DFT results

| Formula | Space group | Theory | Bulk modulus [GPa] | measured |
|---|---|---|---|---|
| Y3Ag4AlS8 | C2/m | r2SCAN+rVV10 | 48.5 | - |
| orthorhombic GeAs2Te4 | Pnma, orthorhombic | r2SCAN+rVV10 | 24.6 | - |
| hexagonal SiO2 | P6222, hexagonal | r²SCAN | 145 | bulk modulus 54 GPa (high quartz, high-temperature phase) |
| SrSnS2 | Cm | r2SCAN+rVV10 | 33.0 | - |
| La5Si3O | I4/mcm | r²SCAN | 55.7 | - |
| monoclinic Ba2Ti6O11N2 | Cm, monoclinic | r²SCAN | 140 | - |
| monoclinic La5YN4 | C2/m, monoclinic | r²SCAN | 66.2 | - |
| BaTaH7 | P21 | r²SCAN | 28.8 | - |
| tetragonal Mg3ZrPt4 | P4/mmm, tetragonal | r²SCAN | 136 | - |
| Sc12Ni6Pt | Im-3 | r²SCAN | 87.5 | - |
| tetragonal TaO(AsO4) | P4/n, tetragonal | r²SCAN | 75.3 | - |
| hexagonal CaSc3 | P-6m2, hexagonal | r²SCAN | 40.9 | - |
| orthorhombic Pb2(CO3)(S2O3) | Pnma, orthorhombic | r²SCAN | 56.1 | - |
| monoclinic BiGaHfO5 | C2/c, monoclinic | r²SCAN | 109 | - |
| orthorhombic La4AlSbN | Cmcm, orthorhombic | r2SCAN+rVV10 | 59.4 | - |
| ZrGeTe3 | Pnma | r2SCAN+rVV10 | 20.3 | - |
| Ba3ZnTiWO9 | P63mc | r²SCAN | 123 | - |
| rhombohedral Ta3AsP6O24 | R3, rhombohedral | r²SCAN | 54.7 | - |
| tetragonal La5Pt2Sn | I4/mcm, tetragonal | r²SCAN | 52.7 | - |
| triclinic C12H12N2O16Yb2 | P-1, triclinic | r2SCAN+rVV10 | 27.7 | - |
| BaSiTe3 | P-1 | r2SCAN+rVV10 | 18.1 | - |
| trigonal Sr5Nb4O15 | P-3m1, trigonal | r²SCAN | 132 | - |
| tetragonal HgBeTe2 | I-42d, tetragonal | r2SCAN+rVV10 | 51.6 | - |
| hexagonal Pd8Se | P-62m, hexagonal | r²SCAN | 161 | - |